Simulation summary

Calculations on a free-standing 1.82 nm thick (110) film of NiAl (Pm-3m) (9 atomic layers, with 8.6 H atoms/nm² adsorbed in an ordered layer on the top face, 300 K, current along [1-10]) with r2SCAN (remark: not checked against measurements) yield a width-normalised Sharvin conductance GSh/W of 16.8 G₀/nm, a conductance per unit cross-section in the ballistic limit of 0.714 ×10¹⁵ S/m², a ballistic G/A as a fraction of the bulk value of 0.694, a CRTA conductivity divided by the bulk value at identical τ of 0.551 and a ballistic conductance relative to the clean film along the same crystal direction of 0.797. With PBEsol ΔSCF on r2SCAN+rVV10 geometries, we obtain for a surface Co atom (bonded to 9 Co, and to O of the adsorbate; 0.1 Å above the adsorbate-free surface's top heavy atom; one of 5 alike) beside the adsorbed product of the step MoO2Cl2 → MoOCl2* + O* on clean Co(0001) (adsorbate coverage of 1.19 per nm²) (remark: its lab check passed, but had no case like this; the product may have lower forms; about the mean of a spin-split line) a Co 2p3/2 CLS relative to the substrate component of 0.02 eV.